Q: What does rev-vdW-DF2//r2SCAN+rVV10 give for the etch step (*O)2SiF2 + H(g) → (*O)SiHF2 + *O• (H• breaking the Si-O back bond, from the Si side) on amorphous SiO2 with 4.1 F per nm² (at a site with one Si that starts bonded to F at 1.56, F at 1.58, O at 1.60 and O at 1.61 Å, whose 1.60 Å bond breaks, 1.45 nm² cell) (remark: not checked against measurements; one patch of a glass that a learned potential made; one site of one small amorphous model; the surface is metastable, as it has a lower form)?
A: The adsorption energy before reaction (negative if bound) is -0.04 eV and the reaction energy (from the separated reactants to the product) is 1.71 eV.

Q: What does rev-vdW-DF2//r2SCAN+rVV10 give for the reaction PH3(g) → PH2* + H* (dissociative adsorption) at the two atoms of one dimer (bare Si and bare Si) on otherwise Br-passivated Si(001)-2×1 surface (surface supercell of 2.36 nm²) (remark: not checked against measurements)?
A: The adsorption energy before reaction (negative if bound) is -1.33 eV and the reaction energy (from the separated reactants to the product) is -2.25 eV.